Simulation summary

Calculations on Bi2Sb2Se3Te3 (Cm) with DFT (LDA) (remark: doubtful: it includes the strain energy of another functional's geometry) yield an E_form of -0.18 eV per atom.